ordered Mg0.625Zn0.375O in P-1, neutral Mg antisite on the Zn site (site 1 of 2), 32-atom host supercell by DFT (PBE) => mean radial displacement of the defect's first coordination shell (positive outward) -0.030 Å, maximum host-atom displacement 0.033 Å
N3 Nb1 Ta1 V1 in Amm2, neutral vanadium antisite on the Nb site, 30-atom host supercell by DFT (PBE) => mean radial displacement of the defect's first coordination shell (positive outward) -0.032 Å, maximum host-atom displacement 0.036 Å
seifertite (SiO2), neutral Si monovacancy, 24-atom host supercell by DFT (PBE) => mean radial displacement of the defect's first coordination shell (positive outward) 0.119 Å, maximum host-atom displacement 0.161 Å
Ti3Hf2C2N3 in R3m, neutral Ti vacancy (site 3 of 3), 40-atom cell by DFT (PBE) => mean radial displacement of the defect's first coordination shell (positive outward) 0.092 Å, maximum host-atom displacement 0.124 Å
Cu2 In1 O4 Sc1 in P-3m1, neutral Cu antisite on the In site, 32-atom supercell at -1% (0001) epitaxial strain by DFT (PBEsol) => mean radial displacement of the defect's first coordination shell (positive outward) -0.087 Å, maximum host-atom displacement 0.135 Å
Ga1 N6 Sc5 in P-6m2, neutral N monovacancy (site 4 of 4), 36-atom host supercell by DFT (r2SCAN) => mean radial displacement of the defect's first coordination shell (positive outward) 0.062 Å, maximum host-atom displacement 0.122 Å
ordered Ge0.25Si0.75O2 in Cmmm, neutral Si monovacancy (site 2 of 2), 24-atom host supercell by DFT (PBEsol) => mean radial displacement of the defect's first coordination shell (positive outward) 0.101 Å, maximum host-atom displacement 0.121 Å
In6PAs5 in Cm, neutral In vacancy (site 3 of 6), 36-atom cell by DFT (r2SCAN) => mean radial displacement of the defect's first coordination shell (positive outward) -0.307 Å, maximum host-atom displacement 0.331 Å